r²SCAN molecular dynamics run on H-terminated Si(110) (one H per surface Si) after addition of 3.2 HF per nm², recoil ejection of SiH2F from the surface, 5.3 eV of recoil energy imparted along the outward normal to the entire SiH2F moiety, attached via 1 Si–Si bond with its Si lying 0.95 Å beneath the topmost atom, 1.25 nm² simulation cell, 0 K, single run finished: peak restoring force F_max on SiH2F = 2.11 eV/Å, height gain of the SiH2F at peak restoring force = 0.950 Å, ejection angle from the surface normal as the SiH2F clears the surface = 41 °, translational kinetic energy of SiH2F parallel to the surface at the moment of escape = 0.30 eV, internal kinetic energy of SiH2F at the moment of escape = 0.20 eV, total kinetic energy of the slab atoms at the moment the SiH2F comes clear = 0.76 eV